{"formula": "CsVI₆", "sg": "C2/m", "xc": "DFT (PBEsol)", "lowest Γ-point phonon frequency excluding acoustic modes (imaginary reported as negative) [cm^-1]": 23.35}